DFT results

With DD-PBE0 + transition-state theory with r2SCAN prefactors, we obtain for two H at a single O vacancy site in amorphous In Ga Zn oxide with In, Ga and Zn in the atomic ratio 3:1:2 (avg. over sites) (remark: a learned potential made the glass; not checked against measurements) a common logarithm of the jump frequency in s⁻¹ for the lowest-barrier H migration step among metal cations, charge state 0, at 100 °C of 3.8, a common logarithm of the jump frequency in s⁻¹ for the lowest-barrier H migration step among metal cations, charge state 0, at 250 °C of 6.2 and a common logarithm of the jump frequency in s⁻¹ for the lowest-barrier H migration step among metal cations, charge state 0, at 400 °C of 7.5.
With DD-PBE0 + transition-state theory with r2SCAN prefactors, we obtain for an O vacancy in amorphous In-Ga-Zn oxide (In:Ga:Zn = 4:1:1) (mean over sites) (remark: a learned potential made the glass; not checked against measurements; only 8 of 28 sites gave a value; in r2SCAN it would probably ionise first at most sites; a larger cell would probably lower r2SCAN's barrier at most sites) a log₁₀ Γv (Γv in s⁻¹), minimum-barrier vacancy hop, charge 0, T = 100 °C of -5.5, a log₁₀ Γv (Γv in s⁻¹), minimum-barrier vacancy hop, charge 0, T = 250 °C of 0.0 and a log₁₀ Γv (Γv in s⁻¹), minimum-barrier vacancy hop, charge 0, T = 400 °C of 3.0.
Calculations on O interstitial in 10:1:1 (In:Ga:Zn) amorphous In-Ga-Zn oxide (avg. over sites) with HSE06 + transition-state theory with r2SCAN prefactors (remark: a learned potential made the glass; not checked against measurements; it may sooner change its charge at most sites; a lower hop is often missed) yield a log10 k_hop, O-O bond passing to a different O pair via the lowest barrier, k in s⁻¹, q = 0, 100 °C of -6.4, a log10 k_hop, O-O bond passing to a different O pair via the lowest barrier, k in s⁻¹, q = 0, 250 °C of -0.8 and a log10 k_hop, O-O bond passing to a different O pair via the lowest barrier, k in s⁻¹, q = 0, 400 °C of 2.3.
Calculations on an O vacancy holding two H in amorphous InGaZnO4 (cooled at 270 K/ps) (avg. over sites) with HISS + transition-state theory with r2SCAN prefactors (remark: a learned potential made the glass; not checked against measurements; in r2SCAN it would probably ionise first at some sites; a larger cell would probably lower r2SCAN's barrier at some sites) yield a log10 of the lowest-barrier hop rate per second, two H on metals → H2, charge 0, 400 °C of -0.3.
With DD-PBE0 + transition-state theory with r2SCAN prefactors, we obtain for interstitial Cl in amorphous In-Ga-Zn oxide (In:Ga:Zn = 5:1:3) (mean over sites) (remark: a learned potential made the glass; not checked against measurements; a lower hop is often missed; one hop doesn't show how mobile it is) a log₁₀(k/s⁻¹) for the lowest-barrier Cl hop to another site, q = -1, 100 °C of -8.2, a log₁₀(k/s⁻¹) for the lowest-barrier Cl hop to another site, q = -1, 250 °C of -2.0 and a log₁₀(k/s⁻¹) for the lowest-barrier Cl hop to another site, q = -1, 400 °C of 1.5.
Calculations on H interstitial in 3:1:2 (In:Hf:Zn) amorphous In-Hf-Zn oxide (avg. over sites) with HISS + transition-state theory with r2SCAN prefactors (remark: a learned potential made the glass; not checked against measurements; leaves out hops that are too fast for the theory, which lowers the mean) yield a log10 k_hop(400 °C) in s⁻¹, minimum-Ea H⁺ transfer to a neighbouring O, defect charge +1 of 8.2.
Calculations on O_i in a-In-Zn-O (In:Zn = 2:1) (avg. over sites) with DD-PBE0 + transition-state theory with r2SCAN prefactors (remark: a learned potential made the glass; not checked against measurements; it may sooner change its charge at most sites; a lower hop is often missed) yield a log10 Γ for the lowest-barrier hop of the extra oxide ion, Γ in s⁻¹, q = -2, 100 °C of 0.1, a log10 Γ for the lowest-barrier hop of the extra oxide ion, Γ in s⁻¹, q = -2, 250 °C of 3.8 and a log10 Γ for the lowest-barrier hop of the extra oxide ion, Γ in s⁻¹, q = -2, 400 °C of 5.8.
With r2SCAN + transition-state theory, we obtain for H interstitial in 3:1:2 (In:Mg:Zn) amorphous In-Mg-Zn oxide (avg. over sites) (remark: a learned potential made the glass; not checked against measurements; in r2SCAN it would probably ionise first at some sites) a common logarithm of the jump frequency in s⁻¹ for the lowest-barrier H migration step among metal cations, charge state -1, at 100 °C of 3.9, a common logarithm of the jump frequency in s⁻¹ for the lowest-barrier H migration step among metal cations, charge state -1, at 250 °C of 6.6 and a common logarithm of the jump frequency in s⁻¹ for the lowest-barrier H migration step among metal cations, charge state -1, at 400 °C of 8.2.